AlB2PAs2 in Imm2 was studied in HSE, where its theoretical widest gap near the Fermi level equals 1.348 eV and its theoretical gap between filled and empty levels equals 1.348 eV.

Within DD-r²SCANH, a neutral Ca interstitial in CaPdO3 in P6_322 (30-atom supercell) is found to have a theoretical widest gap near the Fermi level of 1.350 eV, a theoretical gap between filled and empty levels of 0.000 eV, a net spin moment of the cell of 2 μB and a largest spin moment on one atom of 0.441 μB.

A neutral La-on-Ca antisite defect in Ca2LaAlN in P4/mmm (30-atom supercell, referenced to the pure elements) was studied in GGA-PBEsol, where its formation energy equals -0.6 eV.

The (010) surface of Ra2PdO3 in Immm (8.2 Å film) was studied in PET-MAD-S 1.6 (machine-learned potential), where its surface energy equals 1.0 J/m².

Within GGA-PBEsol, Nb2MoGa2 in P4/mbm is found to have a formation energy of -0.3 eV per atom.

Within rev-vdW-DF2, a substitutional La impurity at the Y site (next to 6 Zn) in YZnSn in P6_3/mmc (1 in every 12 substituted) is found to have a density of states within about 0.4 eV of the Fermi level of 0.214 states/eV per atom.

A neutral Se vacancy (site 1 of 3) in Cd3ZnSe3Te in Pmm2 (32-atom cell, from the pure elements) was studied in r²SCAN+rVV10 (remark: doubtful: it includes the strain energy of another functional's geometry), where its formation energy equals 3.3 eV.

A substitutional Cd impurity at the Bi site (site 1 of 2) in CaBi2RuO6 in R3 (1 in every 6 substituted) was studied in r²SCAN+rVV10 (remark: doubtful: it includes the strain energy of another functional's geometry), where its substitution energy equals -0.6 eV.

The (110) surface plane of zircon-type HfSiO4 (4.6-Å-thick slab) was studied in GGA-PBEsol, where its electron affinity equals 3.8 eV.

Within GGA-PBEsol, the neutral In vacancy (site 4 of 6) in In6GaAlN8 in Pm (32-atom supercell) (remark: doubtful: the moment doesn't fit the electron count, so bands are partly filled on this k-mesh) is found to have a theoretical gap between filled and empty levels of 0.000 eV.

The (11-20) surface plane of RbK3Na2As2 in P3m1 (8.0-Å-thick slab) was studied in HSE, where its ionization potential equals 2.6 eV.

Within HSE, the (001) surface of K2OsBr6 in C2/m (17.8 Å film) is found to have an ionization potential of 6.0 eV.

Within MACE-MPA-0 (machine-learned potential), a neutral Hf vacancy in CaHfO3 in Imma (30-atom cell, from the pure elements) is found to have a formation energy of 16.9 eV.

A neutral H interstitial in Cd2SeTe in P3m1 (36-atom cell, from the pure elements) was studied in r²SCAN, where its formation energy equals 1.9 eV.

The neutral Pd vacancy (10-fold site) in pašavaite (Pd3Pb2Te2) (28-atom supercell, referenced to the pure elements) was studied in GGA-PBEsol, where its formation energy equals 0.8 eV.

Within r²SCAN, a neutral Ta interstitial in Ta4Nb2C3 in P31m (27-atom cell) is found to have a density of states within about 0.4 eV of the Fermi level of 0.333 states/eV per atom.

Within HISS, the (110) surface of RaSrCdSb2 in Cmc21 (9.4 Å film) is found to have a theoretical band gap of 1.4 eV.

A neutral Sc-on-In antisite defect in ScZr9In2 in P4/mmm (24-atom supercell, referenced to the pure elements) was studied in AM05 (remark: doubtful: it includes the strain energy of another functional's geometry), where its formation energy equals 1.3 eV.

Within r²SCAN, a substitutional Co impurity at the Mo site (12-fold site) in Mo3B2 in P4/mbm (1 in every 18 substituted) is found to have a density of states within about 0.4 eV of the Fermi level of 0.492 states/eV per atom.

Within r²SCAN, the neutral In vacancy in CuIn4AlO8 in F-43m (28-atom supercell, referenced to the pure elements) is found to have a formation energy of 3.1 eV.

A substitutional Nb impurity at the W site (7-fold site) in MoW2O8 in Amm2 (1 in every 6 substituted) was studied in GGA-PBEsol, where its density of states within about 0.4 eV of the Fermi level equals 0.248 states/eV per atom.

Within HSE, a substitutional Mn impurity at the Fe site in La2FeIn8 in P4/mmm (1 in every 4 substituted) (remark: not the ground state) is found to have a density of states within about 0.4 eV of the Fermi level of 0.377 states/eV per atom, a spin polarisation near the Fermi level of -5.06 %, a net spin moment of the cell of 12.1 μB and a largest spin moment on one atom of 4.366 μB.

Within HSE, the (100) surface of LaBiO3 in Pnma (6.5 Å film) is found to have a theoretical band gap of 3.5 eV.

BaHAt in P4/nmm was studied in r²SCAN+SOC, where its hole mass (harmonic mean over directions) equals 0.520 m_e.